LDA gives V2SSe3 in P3m1 a net magnetic moment of 0.07 μB per atom.